1. partially I-substituted Si(110):H (one H per top Si atom, 9.6 H nm⁻² exchanged for I), 1.25 nm² supercell: HSE06//r2SCAN+rVV10 (remark: a rebuilt layer, which a real surface needn't reach; r2SCAN+rVV10 missed its lab check on level shifts) shift of the vacuum level from the unmodified surface, relative to the potential deep in the slab 0.68 eV